Computed values

## RhPt (P4/mmm), (101) surface, 6.8 Å film
DFT-PBE results
surface energy: 1.80 J/m^2

## PtSeTe (Cm, monoclinic), (010) facet, 5.9 Å thick film
DFT-r2SCAN results
remark: doubtful: it includes the strain energy of another functional's geometry
surface energy: 0.80 J/m^2

## LaSi₂TaO₈ (I-4m2, tetragonal), (100) facet, 10.3 Å thick film
DFT-PBE results
conduction band minimum below the vacuum level: 4.01 eV

## AlScN₂ (P3m1, trigonal), (11-20) facet, 8.3 Å thick film
DFT-PBEsol results
surface energy: 1.57 J/m^2